Calculated properties

When a Zn atom (neighbours O at 1.89 and 1.98 Å; H at 1.69 and 1.73 Å; nearest metal Zn at 2.95 Å; 1.69 Å from the defect) at an O vacancy holding two H (charge 0; as two H on metals; the missing O was bonded to 1 Ga and 2 Zn; nearest metals Zn at 1.7 Å, Ga at 2.2 Å, Zn at 2.6 Å, Zn at 3.3 Å and Ga at 3.7 Å) in low-density a-InGaZnO₄ model with ρ = 5.53 g·cm⁻³ is calculated with LAK ΔSCF on r2SCAN geometries (remark: not checked against measurements; a learned potential made the glass; includes a lasting rearrangement of the glass), the ΔBE(Zn 2p) relative to the Zn mean in the defect-free film is 0.01 eV.